r²SCAN predicts that Ga4HgAs4Se (R3m) (+2.4% uniaxial strain along [1-100]) has an atomic volume of 24 A^3/atom.

sX-LDA gives C4H6I2N2Zn (Cmcm) (at 1 GPa) a calculated lowest direct band-gap energy E_dir of 4.606 eV.

r²SCAN predicts that ordered Al0.5Ga0.5PTe2Se2 (P1) (-0.5% uniaxial strain along [100]) has an effective mass of electrons of 0.61 mₑ.

r²SCAN predicts that Gd3Si2 (gadolinium silicide) (P4/mbm) (remark: without LO-TO splitting) has a maximum zone-center phonon frequency (no LO-TO splitting) of 337 1/cm.